{"compound": "low-density amorphous InGaZnO4 (4.75 g/cm³)", "system": "Ga atom (bonded to 4 O; 3.61 Å from the defect) at an O vacancy holding two H (charge 0; as two H on metals; the missing O was bonded to 2 In and 1 Zn; nearest metals In at 2.1 Å, In at 2.5 Å, Zn at 2.5 Å, Zn at 2.6 Å and Zn at 3.7 Å)", "method": "LAK on r2SCAN geometries", "remark": "such values missed their lab check; a learned potential made the glass", "quadrupole coupling C_Q of ⁷¹Ga [MHz]": -13.8}
{"compound": "amorphous In-Ga-Zn oxide (In:Ga:Zn = 4:2:3)", "system": "Ga atom (bonded to 5 O at 1.89 to 2.14 Å), defect-free, quenched sample 1", "method": "r2SCAN with semicore states", "remark": "such values missed their lab check; a learned potential made the glass", "quadrupole coupling C_Q of ⁷¹Ga [MHz]": 5.1}
{"compound": "amorphous In-Ga-O with In:Ga = 1:5", "system": "Ga atom (bonded to 4 O; 3.43 Å from the defect) at an O vacancy holding two H (charge 0; as two H on metals; the missing O was bonded to 3 Ga; nearest metals Ga at 2.0 Å, Ga at 2.0 Å, Ga at 2.5 Å, Ga at 3.2 Å and Ga at 3.6 Å)", "method": "HSE06 on r2SCAN geometries", "remark": "such values missed their lab check; a learned potential made the glass; the sign means little, as η is near 1", "quadrupole coupling C_Q of ⁷¹Ga [MHz]": -7.1}
{"compound": "amorphous-phase Ga2O3", "system": "Ga atom (bonded to 5 O; 3.42 Å from the defect) at an O vacancy holding one H (charge +1; as H on metal; the missing O was bonded to 3 Ga; nearest metals Ga at 1.7 Å, Ga at 1.9 Å, Ga at 2.1 Å, Ga at 3.3 Å and Ga at 3.4 Å)", "method": "DFT (r2SCAN)", "remark": "such values missed their lab check; a learned potential made the glass", "quadrupole coupling C_Q of ⁷¹Ga [MHz]": -12.8, "field-gradient asymmetry η": 0.86}
{"compound": "amorphous phase of In-Ga-Zn-O with 1:2:1 cation stoichiometry", "system": "Ga atom (bonded to 5 O at 1.86 to 2.01 Å), quenched structure 3, no defects", "method": "HSE06 on r2SCAN geometries", "remark": "such values missed their lab check; a learned potential made the glass", "quadrupole coupling C_Q of ⁷¹Ga [MHz]": 8.1}
{"compound": "amorphous In-Ga-Zn oxide (In:Ga:Zn = 2:2:1)", "system": "Ga atom (bonded to 5 O; 3.21 Å from the defect) at interstitial H (charge +1; as a hydroxyl; nearest metals Ga at 2.5 Å, In at 2.7 Å, Ga at 2.8 Å, Zn at 2.8 Å and In at 2.9 Å)", "method": "DFT (r2SCAN)", "remark": "such values missed their lab check; a learned potential made the glass; the sign means little, as η is near 1", "quadrupole coupling C_Q of ⁷¹Ga [MHz]": 7.9, "field-gradient asymmetry η": 0.92}
{"compound": "amorphous Ga-Zn-O with Ga:Zn = 5:1", "system": "Ga atom (bonded to 4 O; 3.94 Å from the defect) at interstitial H (charge -1; as H on metal; nearest metals Zn at 1.7 Å, Ga at 1.7 Å, Zn at 3.1 Å, Ga at 3.2 Å and Zn at 3.2 Å)", "method": "HSE06 on r2SCAN geometries", "remark": "such values missed their lab check; a learned potential made the glass; usually not the lowest form at this charge; includes a lasting rearrangement of the glass", "quadrupole coupling C_Q of ⁷¹Ga [MHz]": 16.4}
{"compound": "amorphous phase of In-Ga-Zn-O with 1:3:2 cation stoichiometry", "system": "Ga atom (bonded to 4 O; to 5 O without the defect; 3.59 Å from the defect) at an O vacancy (charge 0; the missing O was bonded to 3 Ga; nearest metals Ga at 1.4 Å, Ga at 1.7 Å, Ga at 1.9 Å, Zn at 3.5 Å and Zn at 3.5 Å)", "method": "DFT (r2SCAN)", "remark": "such values missed their lab check; a learned potential made the glass", "quadrupole coupling C_Q of ⁷¹Ga [MHz]": 24.1, "field-gradient asymmetry η": 0.47}